Simulation summary

formula & space group & functional & electron effective mass [m_e] & observed \\
\hline
alpha-quartz SiO2 & P3221 & RPBE & 0.51 & SiO2 (amorphous): electron mass = 0.5 m_e (film, tunnelling effective mass, thermally grown thin oxide, Fowler-Nordheim tunnelling) \\
LaScO3 (lanthanum scandium oxide) & R-3c & PBEsol & 1.09 & - \\